Calculated properties

formula; case; functional; remark; isotropic ²⁹Si hyperfine coupling a [MHz]; axial ²⁹Si hyperfine coupling b (A∥ = a + 2b) [MHz]
Si-I; N–O defect pair (N_{Si}–Oᵢ), charge 0, spin 1/2, about C1 symmetry, nucleus: Si with 4 Si at 2.35 to 2.36 Å, 5.81 Å from the atom with the most spin; HSE06; the isotropic part lacks core polarization; -17.7; -2.04
4H-SiC; As–vacancy defect pair (As_{Si}–V_{Si}), 4H polytype, charge -1, spin 1, on the quasi-cubic site of Si and the quasi-cubic site of Si, about C1 symmetry, nucleus: Si with 4 C at 1.83 to 1.90 Å, 1.83 Å from the atom with the most spin, the higher in isotropic coupling's size of 2 such; r2SCAN on HSE06 geometries; the isotropic part lacks core polarization; 16.3; 0.16
beta-Si₃N₄; Ti–vacancy defect pair (Ti_{Si}–V_{N}), charge -2, spin 1/2, on the N site with 3 Si at a mean 1.74 Å, about Cs symmetry, nucleus: Si with 4 N at 1.67 to 1.75 Å, 3.02 Å from the atom with the most spin; PBEsol on HSE06 geometries; the isotropic part lacks core polarization; -14.6; -1.70